[r2SCAN] Sc2RhAu (P4/mmm): ΔH_f = -0.96 eV atom⁻¹